Computed values

Crystal, Symmetry, Theory, Remark, Result
orthorhombic ordered In0.5Al0.5As0.25Sb0.75, Pmm2, PBE, -, directionally averaged hole effective mass (harmonic mean) 0.078 mₑ
trigonal ordered MoS0.75Se0.75Te0.5, P3m1, PBE, doubtful: the gap is so narrow that the bands may be inverted, me* 0.78 mₑ